Computed values

[r2SCAN with HSE06 band edges] InAl3As4 [P-43m], H on As's site, an ordered alloy: highest stable defect charge state = 2 e, minimum stable charge state = -2 e